Simulation summary

Formula	Space group	System	Functional	Remark	Result
SiOCH, modeled as methylated amorphous SiO2 with 2.8 Si-CH3 and 1.4 OH per nm²	-	reaction CoCp(CO)2 → Co(C5H5)(CO)* + CO (CoCp(CO)2 = dicarbonyl(cyclopentadienyl)cobalt) at a full inhibitor layer of bis(dimethylamino)dimethylsilane (bound by SiMe2(NMe2)2 + H* → SiC4H12N* + C2H7N; 0.7 per nm²), lateral cell area: 1.45 nm²	rev-vdW-DF2//r2SCAN+rVV10	not checked against measurements; one patch of a glass that a learned potential made; the slab may have a lower form	TS energy relative to separated reactants 2.14 eV; surface reaction barrier starting from the adsorbed state 2.64 eV; transition-state energy difference between the inhibited and uninhibited surfaces (inhibited − uninhibited, each at its best site) 0.85 eV; ΔE, separated reactants → adsorbed products 1.93 eV; reaction energy including product desorption, relative to the separated reactants 2.06 eV
cubic iridium	Fm-3m	free-standing [111] nanowire (d = 0.81 nm), 24 atoms per unit cell	PBEsol on rescaled r2SCAN geometries	functionals differ widely on its moments	max. site magnetic moment 0.00 μB
rutile TiO2 supercell (16 formula units) containing 1 oxygen vacancy and 2 Al substituting for Ti	-	most energetically favorable configuration examined, (110) film epitaxially constrained to the MoO2 lattice, symmetry P1	PBEsol	not checked against measurements; the rutile cell can't hold a distortion that may lower it; for one orientation of the dopants	strain energy referenced to the fully relaxed, stress-free cell 160.9 meV per formula unit; mean in-plane stress (positive for tension) -4.7 GPa; εin-plane imposed through the basal lattice constant (tensile strain positive) 5.80 %; film in-plane strain set through cell parameter c (positive in tension) -5.44 %
threefold-coordinated Si atom (O_3≡Si•) near the interface of SiO2 on Si(001) (model 2)	-	2.6 Å into the amorphous SiO2 from interface 1, total charge 0, reaction: among the atoms of Si• + HCl, a step that breaks H-Cl and Si-H and forms Si-H and Si-Cl	LC-ωPBE	one path at one site in one model; a more direct path may be much lower; the dangling bond's spin starts on another atom; not checked against measurements	forward energy barrier 1.12 eV; Ea,rev 0.97 eV
amorphous carbon-doped silicon oxide (SiCOH) with a methyl/Si molar ratio of one third (represented by Si30C10O55H30)	-	one Ne atom, in the limiting constriction of one cell, whose centre lies 2.1 Å from the nearest atom of the undistorted network, shortest contact 2.25 Å for Ne···H	PBE0-D3(BJ) on r2SCAN+rVV10 geometries	not checked against measurements; the glass is a bond-switching model	activation energy for permeation, from the gas phase to the top of the easiest path through the glass 0.23 eV; migration energy Em (deepest site to the peak of the lowest-barrier path across the glass) 0.31 eV
Ni(111): cyclo[CH2CH2CH2CH2CH2]* → cyclo[CH2CH2CH2CH2CH]* + H*	-	-	optB88-vdW//rev-vdW-DF2	not checked against measurements	ΔE_rxn (species adsorbed separately) 0.37 eV
C	Fd-3m	F on C's site, charge -2, spin 1/2, about Cs symmetry, nucleus: C with 3 C at 1.45 to 1.46 Å, 2.95 Å from the atom with the most spin, mean of 2 alike	r2SCAN on HSE06 geometries	-	site spin magnetisation (Voronoi-cell integration) 0.089 electrons
m-hafnium(IV) oxide	-	Al-on-Hf substitution, direction-averaged, q = -1, n_def = 1e20 cm⁻³, carrier-phonon scattering not included	r2SCAN + T-matrix and Boltzmann transport	this method missed its lab check on dopants that give free carriers; the defect's scattering is probably a little low; the host's anharmonic force constants fit less well than usual	lattice thermal conductivity at 300 K with a boundary scattering length of 20 nm 4.77 W m⁻¹ K⁻¹; lattice thermal conductivity at 300 K with a boundary scattering length of 100 nm 7.19 W m⁻¹ K⁻¹; lattice thermal conductivity at 300 K with a boundary scattering length of 1000 nm 9.92 W m⁻¹ K⁻¹
RuO4 on clean Ta(110)	-	coverage 0.81 per nm², reacted: split into RuO (on Ta) and 3 × O (on Ta), 3 Ru-O bonds opened	rev-vdW-DF2	-	shortest Ru_ads–Ta_surf bond distance 2.38 Å
3C-SiC	F-43m	vacancy of C next to a vacancy of Si, 3C polytype, charge +1, spin 3/2, about C3v symmetry, nucleus: Si with 3 C at 1.86 to 1.87 Å, 3.78 Å from the atom with the most spin, mean of 3 alike	HSE06	a state with opposed spins is lower; not HSE06's ground state; the isotropic part lacks core polarization	²⁹Si HFC Axx (principal value of smallest magnitude) -0.83 MHz; ²⁹Si hyperfine parameter A2 (principal values ordered by magnitude) -1.03 MHz; ²⁹Si A-tensor eigenvalue of greatest magnitude -1.91 MHz
a (100) superlattice of rutile TiO2 and SnO2	-	2 and 1 cation planes in turn, stress-free, space group Pnn2, the ideal rutile cell's axes	LDA	the same calculation in r2SCAN+rVV10 missed its lab check; the rutile cell can't hold a distortion that may lower it; functionals disagree on how polar it is; the cell is polar, so this may be a frozen ferroelectric's response; undoped rutile TiO2 comes out much too soft	soft-mode frequency (E ∥ a) 227 cm⁻¹; soft-mode frequency (E ∥ b) 222 cm⁻¹; polar soft-mode frequency ωSM along c 56 cm⁻¹; fraction of the a-axis ionic permittivity due to the soft mode 0.58; soft-mode fraction of the ionic dielectric constant along b 0.64; proportion of the ionic dielectric response along c arising from the soft phonon 0.93
reduced-density amorphous InGaZnO4 (ρ = 5.24 g cm⁻³)	-	Zn atom (bonded to 4 O at 1.93 to 2.04 Å), quenched, defect-free, sample ID 4	HSE06 on r2SCAN geometries	such values missed their lab check; a learned potential made the glass	⁶⁷Zn quadrupolar coupling constant C_Q 17.7 MHz
free-standing Janus WSSe ML (2H) containing F at one Se site	-	-	HSE06	such sites, shapes and spins missed their lab check	net magnetic moment from spin at q = -1 0.0 μB; minimum F–W distance for defect charge -1 2.18 Å; Bader charge on F (q = -1) -0.77 e
CH2CCH2 on the (111) surface of platinum	-	-	optB88-vdW//rev-vdW-DF2	the same calculation in rev-vdW-DF2 missed its lab check	adsorption energy (negative values indicate binding) -2.28 eV; ΔE_form (ref. CH4(g) and H2(g)) 2.36 eV
gas-phase reaction MoOCl4 + Si(OOH)(OSiH3)3 → MoO(OOSi(OSiH3)3)Cl3 + HCl	-	second reactant: a molecular model of a hydroperoxide; surface modeled: silica	PW6B95-D3(BJ)//ωB97X-D3(BJ)	not checked against measurements; the new group bends back onto the metal, which a surface may not allow	H(products) − H(reactants) at 298 K -38.5 kJ mol⁻¹
Mg-substituted InP (F-43m, 3.12% Mg occupancy on the In site, 6.1×10²⁰ cm⁻³)	-	periodic impurity array (q = 0), undoped r2SCAN+rVV10 latt. params., w/o SOC	HSE06 on r2SCAN geometries	not checked against measurements	Fermi level position below the VBM in a rigid-band model of the undoped host with the same number of holes 0.182 eV; D(EF) for rigid bands of the pure host at matched hole density 5.1e+21 per eV per cm³
N2H4(ads) → 2 NH2(ads) on Mo(110) with 3.6 preadsorbed Br atoms per nm²	-	simulation cell of 1.12 nm² in the surface plane	rev-vdW-DF2	not checked against measurements	ΔE_rxn (species adsorbed separately) -2.57 eV
antiferrodistortive strontium titanium trioxide	-	Al-on-Ti substitution, charge 0, spin 1/2, about C1 symmetry, nucleus: O with 1 Al at 1.91 Å, 1 Ti at 1.91 Å and 3 Sr at 2.74 to 2.78 Å, 2.62 Å from the atom with the most spin	DD-PBE0 on HSE06 geometries	this charge is never the stable one; some of the distortion may be the host's own; the sign means little, as η is near 1	¹⁷O NQCC 1.63 MHz
substrate-free ZrO2 film 6 cation layers thick, cut parallel to the (100) plane of the monoclinic P21/c crystal	-	after in-plane lattice relaxation, areas referred to the as-cut slab, bare surfaces	r2SCAN+rVV10	not checked against measurements; the k-mesh can miss a band edge	χ (bulk CBM, two-surface average) 3.64 eV
Si_3≡Si• defect near the interface of the La-doped HfO2/SiO2/Si(001) stack	-	0.7 Å into the Si from interface 4, the lower (001) face of Si against SiO2, Fermi level at the VBM of Si, against H2 molecules	r2SCAN	one site in one model; not checked against measurements	defect formation energy from the H-passivated site, charge state +1 0.99 eV; defect formation energy from the H-passivated site, charge state 0 0.88 eV; defect formation energy from the H-passivated site, charge state -1 1.66 eV
C vacancy with 3 N in place of 3 Si beside it near the interface of SiO2 on the polar faces of 4H-SiC	-	depth 3.8 Å in the 4H-SiC, SiO2 on Si-face (0001), interface 1	HSE06	one site in one model; a broken-symmetry spin state	total spin magnetic moment (q = +1) 2 μB; maximum Hirshfeld spin moment on a single atom (C), charge state +1 1.04 μB
amorphous Si3N4 with 4.3 NH2 and 4.3 NH per 100 Å² of surface	-	WCl5 adsorbed on a full inhibitor layer of acetylacetone (enol) (bound by Hacac + NH2* → C5H7O2* + NH3; 3.4 per nm²), less one molecule per cell,, 10 Pa gas pressure, 1.16 nm² cell	transition-state theory on rev-vdW-DF2//r2SCAN+rVV10	not checked against measurements; one patch of a glass that a learned potential made; the slab has a lower form; with estimated vibrations	log10 of the equilibrium fractional coverage by the intact molecule at 400 °C, ignoring reactions -2.8
gas-phase reaction Hf(NMe2)3(SMe) → Hf(NMe2)3 + SMe	-	-	r2SCAN-D4//PBE0-D3(BJ)	not checked against measurements	bond dissociation enthalpy, ΔH_298 377.8 kJ mol⁻¹
self-trapped holes (a peroxide at charge +2) in amorphous In-Ga-Zn oxide (In:Ga:Zn = 3:1:1)	-	on atoms within a few Å of an O site at the top of the valence band, originally bonded to Zn at 1.87 Å, Ga at 1.92 Å, In at 2.03 Å, Fermi level at the conduction band minimum, against the perfect film	DD-PBE0	a learned potential made the glass; not checked against measurements, and a related check on crystals missed; a single hole may be bound too weakly; one site in one model	E^f (q = +1) 1.53 eV